DFT results

At the HSE06 level, the molecular N2 interstitial defect in amorphous InZnO (In/Zn = 5/1) (Fermi level at the conduction band minimum, against N2 gas) (remark: a learned potential made the glass; not checked against measurements; without dispersion) shows a std. dev. of E_form over sites bordering voids at charge 0 of 0.38 eV.
At the HSE06 level, one added water molecule (whole or as two hydroxyls) in amorphous In-Zn oxide (In:Zn = 1:3) (Fermi level at the conduction band minimum, against water vapour) (remark: a learned potential made the glass; not checked against measurements, and a related check on crystals missed; without dispersion) shows a standard deviation over sites beside voids of the formation energy (charge 0, as two hydroxyls) of 0.27 eV.
At the DD-PBE0 level, the molecular O2 interstitial defect in amorphous InZnO (In/Zn = 1/5) (Fermi level at the conduction band minimum, against O2 gas) (remark: a learned potential made the glass; not checked against measurements, and a related check on crystals missed; without dispersion) shows a std. dev. of E_form over sites bordering voids at charge -1 of 0.66 eV and a std. dev. of E_form over sites bordering voids at charge -2 of 0.73 eV.
At the HSE06 level, low-density amorphous InGaZnO4 (5.53 g/cm³) containing one interstitial N2 molecule (Fermi level at the conduction band minimum, against N2 gas) (remark: a learned potential made the glass; not checked against measurements; without dispersion) shows a std. dev. of E_form over sites bordering voids at charge 0 of 0.43 eV.
According to DD-PBE0, one excess H2O in molecular or dissociated (2 OH) form in a-InGaZnO (In/Ga/Zn = 2/1/3) (Fermi level at the conduction band minimum, against water vapour) (remark: a learned potential made the glass; not checked against measurements, and a related check on crystals missed; without dispersion) has a standard deviation over sites beside voids of the formation energy (charge 0, as two hydroxyls) of 0.33 eV and a standard deviation over sites beside voids of the formation energy (charge 0, as a whole molecule) of 0.36 eV.
At the HSE06 (relaxed in HSE06) level, one added water molecule (whole or as two hydroxyls) in amorphous In-Zn oxide (In:Zn = 1:1) (Fermi level at the conduction band minimum, against water vapour) (remark: a learned potential made the glass; not checked against measurements, and a related check on crystals missed; without dispersion) shows a standard deviation over sites beside voids of the formation energy (charge 0, as two hydroxyls) of 0.33 eV and a standard deviation over sites beside voids of the formation energy (charge 0, as a whole molecule) of 0.32 eV.
At the DD-PBE0 level, one added water molecule (whole or as two hydroxyls) in amorphous In-Ga-Zn oxide (In:Ga:Zn = 5:1:6) (Fermi level at the conduction band minimum, against water vapour) (remark: a learned potential made the glass; not checked against measurements, and a related check on crystals missed; without dispersion) shows a standard deviation over sites beside voids of the formation energy (charge 0, as two hydroxyls) of 0.34 eV and a standard deviation over sites beside voids of the formation energy (charge 0, as a whole molecule) of 0.36 eV.
At the HSE06 level, one excess H2O in molecular or dissociated (2 OH) form in a-InGaZnO (In/Ga/Zn = 2/1/1) (Fermi level at the conduction band minimum, against water vapour) (remark: a learned potential made the glass; not checked against measurements, and a related check on crystals missed; without dispersion) shows a standard deviation over sites beside voids of the formation energy (charge 0, as two hydroxyls) of 0.28 eV and a standard deviation over sites beside voids of the formation energy (charge 0, as a whole molecule) of 0.44 eV.
At the r²SCAN level, the molecular O2 interstitial defect in amorphous InZnO (In/Zn = 2/1) (Fermi level at the conduction band minimum, against O2 gas) (remark: a learned potential made the glass; not checked against measurements, and a related check on crystals missed; without dispersion) shows a std. dev. of E_form over sites bordering voids at charge 0 of 0.36 eV, a std. dev. of E_form over sites bordering voids at charge -1 of 0.46 eV and a std. dev. of E_form over sites bordering voids at charge -2 of 0.50 eV.
According to r²SCAN, one excess H2O in molecular or dissociated (2 OH) form in a-InGaZnO (In/Ga/Zn = 1/3/6) (Fermi level at the conduction band minimum, against water vapour) (remark: a learned potential made the glass; not checked against measurements, and a related check on crystals missed; without dispersion) has a standard deviation over sites beside voids of the formation energy (charge 0, as two hydroxyls) of 0.43 eV and a standard deviation over sites beside voids of the formation energy (charge 0, as a whole molecule) of 0.20 eV.